Computed values

crystal  symmetry  system  theory  remark  result
α-cristobalite SiO2(101) with 4.9 single silanols per nm²  -  band of the O-H stretch of OH bonded to Si (4 modes per cell), 1.6 nm² cell  r2SCAN+rVV10  such values missed their lab check in r2SCAN+rVV10  mean harmonic wavenumber weighted by IR intensity 3770 1/cm; anharmonic frequency (Morse estimate) 3579 1/cm; harmonic wavenumber ν̃ of the deuterated analogue (D instead of H) 2746 1/cm
otherwise H-covered Si(110)  -  band of the symmetric Si-Cl stretch of Cl bonded to Si (mixed with the Si-Si stretch of SiH bonded to two Cl and Si; one mode per cell) at the reacting site after the step SiH2Cl2(g) → SiHCl2* + H* (at two bonded surface atoms (bare Si and bare Si)), 1.3 nm² cell  rev-vdW-DF2  the product may have lower forms  harmonic frequency 506 1/cm
amorphous Si3N4 with 4.3 F and 4.3 NH per nm²  -  band of the antisymmetric Si-N stretch of NH bonded to two Si (mixed with the bend of NH bonded to two Si; one mode per cell), 1.2 nm² cell  r2SCAN+rVV10  such values missed their lab check in r2SCAN+rVV10; one small patch, and a learned potential made the glass  harmonic frequency 959 1/cm
3C-SiC  F-43m  Al on Si's site next to B on Si's site, 3C polytype, charge 0, Cs symmetry, local vibrational mode: the only one, mostly of atoms other than the defect's B, in a phonon gap  RPBE at r2SCAN's lattice  its lab check passed, but had no case like this  harmonic vibrational frequency 701 1/cm